{"formula": "hexagonal boron nitride", "case": "vacant B site, at the measured lattice, charge -2, spin 1/2, about Cs symmetry, nucleus: B with 3 N at 1.44 to 1.46 Å, 3.8 Å from the atom with the most spin, mean of 2 alike", "xc": "PBEsol on HSE06 geometries", "isotropic component of the boron-11 hyperfine interaction [MHz]": 5.36, "¹¹B anisotropic hyperfine constant b (A∥ = a + 2b) [MHz]": 0.75, "nuclear quadrupole coupling constant of ¹¹B [MHz]": 3.40, "spin-up minus spin-down electron count in the atom's Voronoi cell [electrons]": 0.004}
{"formula": "wurtzite gallium(III) nitride", "sg": "P6_3mc, hexagonal", "case": "defect pair of a N self-interstitial and a B dopant on a Ga site, charge +1, spin 1, about Cs symmetry, nucleus: B with 4 N at 1.60 to 1.65 Å, part of the defect, 1.61 Å from the atom with the most spin", "xc": "HSE06", "remark": "in a test radical the isotropic part was over 25% off the all-electron value", "isotropic component of the boron-11 hyperfine interaction [MHz]": 16.4, "¹¹B anisotropic hyperfine constant b (A∥ = a + 2b) [MHz]": 5.04}
{"formula": "quartz (silicon dioxide)", "sg": "P3_221, trigonal", "case": "defect pair of interstitial H and a B dopant on a Si site, charge +1, spin 1/2, about C1 symmetry, nucleus: B with 4 O at 1.37 to 1.60 Å, part of the defect, 1.48 Å from the atom with the most spin", "xc": "PBEsol on HSE06 geometries", "remark": "HSE06, which gave the structure, may spread the hole too far", "isotropic component of the boron-11 hyperfine interaction [MHz]": -13.2, "¹¹B anisotropic hyperfine constant b (A∥ = a + 2b) [MHz]": -2.08, "nuclear quadrupole coupling constant of ¹¹B [MHz]": -1.41, "spin-up minus spin-down electron count in the atom's Voronoi cell [electrons]": -0.010}